Simulation summary

compound & space group & case & lab value & theory & theoretical band gap [eV] \\
\hline
Al2 As1 In2 N3 & Pm & under biaxial strain of -1% in the (001) plane & - & r2SCAN+SOC & 0.00 \\
Ag1 C2 Cu1 & C2/m & - & - & SOGGA & 0.00 \\
Ge1 Hg1 Rb2 Se4 & I-42m & - & - & HSE12 & 2.93 \\
Co2 Ge1 Ir1 Si2 & P4mm & - & - & hybrid DFT (HSE06) & 0.00 \\
Au1 Sb1 Sn2 & R-3m & under biaxial strain of +1% in the (0001) plane & - & hybrid DFT (HSE06) & 0.00 \\
Al3 In1 N4 & R3m & under biaxial strain of +1.2% in the (0001) plane & - & DD-r2SCANH & 3.06 \\
2H-aluminum nitride & - & under biaxial strain of -3.6% in the (10-10) plane & unstrained AlN (2H, P63mc): band gap = 6.05 eV (direct) & TASK & 6.10 \\
Al4 As1 Sb3 & R-3m & pressure: 1.5 GPa & - & hybrid DFT (HSE06) & 0.00 \\